Calculated properties

ωB97M-V/SMD//B3LYP-D4 gives the third intermediate in the aqueous cleavage of the Si-O bond of SiF3-OSi(OH)2F (a cluster model of SiO2) by water (3 further explicit waters, in pure water, associative path; at this point: adduct) a Si-O WBO (bond to leaving group) of 0.36, an IAO net charge q(Si) of the central atom of 2.04 e and an IAO partial charge of the leaving oxygen atom of -0.88 e.
detailed balance with unit sticking on optB88-vdW//rev-vdW-DF2 predicts that AlH(CH3)Cl adsorbed on the Al/Ir-terminated IrAl(110) surface (remark: the same calculation in rev-vdW-DF2 missed its lab check on binding energies; a bond is so stretched that an adsorbate may be little more than its pieces) has a log10(kd/s⁻¹) for desorption at 200 °C of -13.4, a log10(kd/s⁻¹) for desorption at 300 °C of -8.1 and a log10(kd/s⁻¹) for desorption at 400 °C of -4.4.
optB88-vdW on rev-vdW-DF2 geometries predicts that an ordered monolayer of the phosphonic acid C6H6F9O3P (R-PO(OH)2 → RPO3H* + H*, R = 1H,1H,2H,2H-perfluorohexyl, H* on a surface anion) on Al2O3(0001) (α phase, clean surface) (2-molecule cell, 2.04 molecules/nm²) (remark: not checked against measurements; protons moved, so the layer isn't quite the equation's product; includes a rearrangement of the surface) has a reaction energy per molecule relative to the uncoated surface and gas-phase molecules (negative = favorable) of -4.96 eV.
r2SCAN + a Boltzmann size-effect model predicts that Mg (space group #139) ((100) single crystal, transport along [001], fully diffuse surface scattering (p = 0)) (remark: not checked against measurements; in this method it relaxed into a higher symmetry; the lattice has imaginary phonons at 295 K in one or more functionals) has a square-wire resistivity at 295 K and 5 nm linewidth of 21.2 uOhm cm, a square-wire resistivity at 295 K and 10 nm linewidth of 12.2 uOhm cm and a square-wire resistivity at 295 K and 20 nm linewidth of 7.65 uOhm cm.
PBEsol ΔSCF on r2SCAN geometries predicts that Mo on Ge's site in rutile GeO2 (space group P42/mnm) (charge +2, atom: Ge with 6 O at 1.82 to 1.94 Å, 3.0 Å from the defect) (remark: such values missed their lab check; less sure, as charge may have moved towards the hole) has a Ge 2p core-level shift relative to the perfect crystal of 0.74 eV.
r2SCAN on HSE06 geometries predicts that scandium replacing silicon in quartz (SiO2) (space group #154) (charge 0, spin 1/2, about C1 symmetry, nucleus: Si with 4 O at 1.60 to 1.63 Å, 4.17 Å from the atom with the most spin) (remark: HSE06, which gave the structure, may spread the hole too far) has a Voronoi atomic spin population ρ of 0.000 electrons.
DFT-r2SCAN gives an In atom (bonded to 6 O at 2.07 to 2.64 Å) in amorphous In-Ga-Zn oxide (In:Ga:Zn = 2:1:2) (defect-free, quenched sample 4) (remark: such values missed their lab check, which had only other elements; a learned potential made the glass) a ¹¹⁵In nuclear quadrupole coupling constant (C_Q) of 156 MHz and an asymmetry ηQ of the quadrupole coupling tensor of 0.66.
DFT-r2SCAN predicts that RuAl (space group #221) (under equibiaxial tensile strain in the (110) plane, relaxed along the normal) (remark: run without spin, though a magnetic state lies lower at the highest stress) has an E_strain at 0.8% biaxial strain of 2.1 meV per atom, an E_strain at 2% biaxial strain of 13.1 meV per atom, an E_strain at 4% biaxial strain of 49.5 meV per atom and an E_strain at 6% biaxial strain of 104.6 meV per atom.
transition-state theory on r2SCAN+rVV10 predicts that NH3 adsorbed on pristine Mo(110) (1.12 nm² periodic slab model) has an Arrhenius activation energy for molecular desorption (250 °C) of 1.09 eV, a log10 of the prefactor of molecular desorption in s⁻¹ at 250 °C of 15.2, a lg(k_des/s⁻¹), molecular desorption, T = 150 °C of 2.2, a lg(k_des/s⁻¹), molecular desorption, T = 250 °C of 4.7, a lg(k_des/s⁻¹), molecular desorption, T = 350 °C of 6.3 and a lg(k_des/s⁻¹), molecular desorption, T = 450 °C of 7.5.
LAK on r2SCAN geometries predicts that an O atom (bonded to 4 In at 2.08 to 2.56 Å) in a-In2O3 (no defects, quench #1) (remark: such values missed their lab check; a learned potential made the glass) has a ¹⁷O C_Q of 2.81 MHz.
PBEsol (partly with r2SCAN force constants) + T-matrix and Boltzmann transport gives V on Si's site in diamond cubic Si (space group Fd-3m) (charge -1, 2 unpaired electrons, no free-carrier scattering, 1e20 defects/cm³) (remark: the same calculation in r2SCAN missed its lab check on dopants that give free carriers; leaves out scattering by the defect's spin or reorientation; from a small supercell, whose images affect the defect strongly) a lattice thermal conductivity κL at room temperature for a boundary mean free path of 20 nm of 11.1 W/m-K, a lattice thermal conductivity κL at room temperature for a boundary mean free path of 100 nm of 20.2 W/m-K and a lattice thermal conductivity κL at room temperature for a boundary mean free path of 1000 nm of 33.0 W/m-K.
transition-state theory on CCSD(T)//PBE0-D3(BJ) gives the gas-phase reaction TaCl4(OMe) → TaHCl4 + HCHO (remark: not checked against measurements; the saddle lies below the separated products) a log10 k∞ (s⁻¹) at 200 °C of -11.6, a log10 k∞ (s⁻¹) at 300 °C of -7.2 and a log10 k∞ (s⁻¹) at 400 °C of -4.1.
LAK on r2SCAN geometries predicts that an O atom (bonded to 2 In and 2 Zn; 2.37 Å from the defect) at an O vacancy holding one H (charge -1; as H on metal; the missing O was bonded to 1 In and 3 Zn; nearest metals Zn at 1.7 Å, In at 2.0 Å, Zn at 2.3 Å, Zn at 3.1 Å and Zn at 3.2 Å) in InGaZnO4 in a low-density amorphous state at 4.75 g/cm³ (remark: such values missed their lab check; a learned potential made the glass; it may ionize in a larger cell; metals trap two of the electrons, and in HSE06 such forms are almost never as stable as charge +1) has a ¹⁷O C_Q of -2.05 MHz.
HSE06 ΔSCF on r2SCAN geometries gives an In atom (with a share of the trapped electrons; neighbours O at 2.12, 2.19, 2.20, 2.23 and 2.29 Å; nearest metal Zn at 3.06 Å; 2.15 Å from the defect) at an O vacancy (charge 0; the missing O was bonded to 2 In and 1 Ga; nearest metals Ga at 1.8 Å, In at 2.1 Å, In at 2.6 Å, In at 3.1 Å and In at 3.2 Å) in amorphous In-Ga-Zn-O (In:Ga:Zn = 10:1:1) (remark: not checked against measurements; a learned potential made the glass; it may ionize in a larger cell) an In 3d core-level shift (CLS) from the mean In binding energy in the pristine film of -0.47 eV.
ωB97M-V/SMD//B3LYP-D4 predicts that Nb–N bond cleavage in NbO(OH)2-NHNbO(OH)2 (a cluster model of an oxidized niobium nitride surface) by HF in aqueous solution (3 additional explicit water molecules, 1 M etchant, pathway in which the metal first binds the incoming group) (remark: this method missed its lab check; includes the metal's uptake of water; the metal may hold too few waters; forms with a further bridge, which can be much lower, were left out) has an electronic energy of the pre-reaction complex with respect to the separated reactants of -121.6 kJ/mol, a reaction intermediate electronic energy (bond not yet cleaved, incoming non-water group coordinated to the metal, zero at infinitely separated reactants) of -183.8 kJ/mol, a ΔE(TS2, Nb–N cleavage + H transfer) vs. separated reactants of -132.8 kJ/mol and a ΔEel(separated reactants → product complex) of -211.5 kJ/mol.
PBEsol on r2SCAN+rVV10 geometries gives a free-standing (100) film of 6 cation layers cut from non-polar orthorhombic (Pbcn) HfO2 (indexed on a 4.9 × 5.7 × 5.2 Å cell, with 1 H2O taken up on each face per 30 Å² cell) (remark: not checked against measurements) a total energy referenced to the bulk monoclinic (P21/c) crystal and isolated H2O molecules at T = 0 K of 397.2 meV per cation and a ΔE_bulk of the parent phase relative to the m-phase (P21/c) of 133.1 meV per cation.